Simulation summary

crystal & space group & system & functional & remark & result \\
\hline
WCo23Rh24As24 & Pm, No. 6 & - & DFT-r2SCAN & - & volume 13 A^3/atom \\
MgZrO3 (magnesium zirconate) & P2_1/c, No. 14 & - & DFT-r2SCAN & - & K0 153 GPa \\
PbSnTe2 & R-3m, No. 166 & Br_i center & the study of a defect (r2SCAN+rVV10, against HSE06's band edges) & - & defect formation energy for a midgap Fermi level, minimized over the allowed atomic chemical potentials 2.32 eV; formation energy of the interstitial with the Fermi level at midgap, referenced to the pure element 1.19 eV \\
inverse spinel Zn2SnO4 & Imma & interstitial Na & a hydrogen-like model (on r2SCAN's band mass) & a hydrogen-like estimate & donor ionization energy 0.03 eV; deepest defect level measured from the nearest band edge 0.03 eV \\
Zr4Sb2O11 & C2/c, No. 15 & - & DFT-r2SCAN & - & calculated Eg 3.7 eV \\
Tl24Hg7SnBr40 & I-4m2, No. 119 & - & HSEsol & - & volume 32 A^3/atom \\
(111)-oriented CeMgSn surface & Pnma, No. 62 & - & DFT-PBEsol & - & E_vac − EF 3.1 eV \\
Pb7In16HfO40 & Fmm2, No. 42 & - & DFT-r2SCAN & - & magnetic moment 0.0 μB/atom \\
CaIr2O6 & P-31m, No. 162 & - & DFT-r2SCAN & the magnetic order is undecided & magnetic moment 0.0 μB/atom \\
AgAlGeSe4 & I-4 & - & DFT-r2SCAN & - & r2SCAN-calculated ε_inf 7.11 \\
Hf2Au & I4/mmm, No. 139 & - & DFT-r2SCAN & - & density 15.19 g/cm^3; E_compound − E_competing phases -66 meV atom⁻¹; cohesive energy 5.88 eV per atom; DOS at the Fermi level 0.28 per eV per atom \\
TiW & Cmmm, No. 65 & - & DFT-r2SCAN & the magnetic order is undecided & maximum on-site magnetic moment 0.10 Bohr magnetons; absolute DOS spin polarization at EF 3 % \\
IrZn16Sn15As24N8 & P1, No. 1 & - & DFT-r2SCAN & - & density 5.96 g/cm^3; E_compound − E_competing phases 123 meV atom⁻¹; cohesive energy 3.03 eV per atom; DOS at the Fermi level 0.07 per eV per atom \\
Fe5Al3B2 & P4/mbm, No. 127 & - & DFT-r2SCAN & - & minimum site-exchange energy of two unlike atoms 0.98 eV \\
BiCd2O2(AsO4) & Cmc2_1, No. 36 & - & r2SCAN+rVV10, without spin-orbit coupling, averaged at 300 K, over all directions & - & mean hole effective mass mh* 9.63 m₀ \\
(20-1)-oriented Sc4SnO surface & C2/c, No. 15 & - & DFT-r2SCAN & on (20−1), next to Sc & r2SCAN activation energy for dissociation of adsorbed H2 0.08 eV; r2SCAN energy of H2 fragments coadsorbed on neighboring sites -2.32 eV; r2SCAN transition-state energy for H2 dissociation -0.14 eV \\